DFT results

compound & functional & remark & harmonic Gibbs free energy of adsorption at 10 Pa and 200 °C [eV] & harmonic Gibbs free energy of adsorption at 10 Pa and 300 °C [eV] & harmonic Gibbs free energy of adsorption at 10 Pa and 400 °C [eV] \\
\hline
CF$_4$/Rh(111) & optB88-vdW//rev-vdW-DF2 & the same calculation in rev-vdW-DF2 missed its lab check on binding energies & 0.81 & 1.02 & 1.21 \\
HCN adsorbed on Co/Si-terminated CoSi2(110) & optB88-vdW//rev-vdW-DF2 & the same calculation in rev-vdW-DF2 missed its lab check on binding energies & -0.12 & 0.14 & 0.40 \\
CH$_3$F/Ir(111) & optB88-vdW//rev-vdW-DF2 & the same calculation in rev-vdW-DF2 missed its lab check on binding energies & 0.71 & 0.90 & 1.09 \\
SiHF$_3$/W(110) & rev-vdW-DF2 & this method missed its lab check on binding energies; some starts fell apart, so it may be short-lived & 0.88 & 1.10 & 1.31 \\
CH$_3$CH$_2$CH$_3$* on Al/Sc-terminated Al$_3$Sc(111) & r2SCAN+rVV10//rev-vdW-DF2 & the same calculation in rev-vdW-DF2 missed its lab check on binding energies & 0.69 & 0.91 & 1.12 \\
CH3 adsorbed on Si-terminated MnP-type RhSi(011) (axes b < a < c) & r2SCAN+rVV10//rev-vdW-DF2 & the same calculation in rev-vdW-DF2 missed its lab check on binding energies & -1.37 & -1.14 & -0.91 \\
SiBr2I2 adsorbed on Si-terminated tetragonal WSi2(112) & optB88-vdW//rev-vdW-DF2 & the same calculation in rev-vdW-DF2 missed its lab check on binding energies; an adsorbate has partly split; a pose with a barely broken bond is lower; some starts fell apart, so it may be short-lived & -0.07 & 0.19 & 0.44 \\
SiH3N(C(CH3)(NCH3))(CH3) adsorbed on Sc/Si-terminated ScSi(010) (axes c < a < b) & r2SCAN+rVV10//rev-vdW-DF2 & the same calculation in rev-vdW-DF2 missed its lab check on binding energies & -0.96 & -0.63 & -0.30 \\
NbF$_3$ on Si-terminated NbSi$_2$(10-12) & rev-vdW-DF2 & this method missed its lab check on binding energies; the surface itself rearranges; some starts fell apart, so it may be short-lived & -1.98 & -1.68 & -1.38 \\
cyclo[CH(SiH$_3$)CHCHCHCH]* on Ni-terminated δ-Ni$_2$Si(100) (b < a < c setting) & rev-vdW-DF2 & this method missed its lab check on binding energies & -1.60 & -1.29 & -0.98 \\
CO* on Al/Co-terminated CoAl(110) & r2SCAN+rVV10//rev-vdW-DF2 & the same calculation in rev-vdW-DF2 missed its lab check on binding energies; the slab's lower magnetic state isn't used & -1.36 & -1.13 & -0.90 \\
SiI2 adsorbed on Ru/Si-terminated CsCl-type RuSi(110) & r2SCAN+rVV10//rev-vdW-DF2 & the same calculation in rev-vdW-DF2 missed its lab check on binding energies; some starts fell apart, so it may be short-lived & -1.58 & -1.32 & -1.06 \\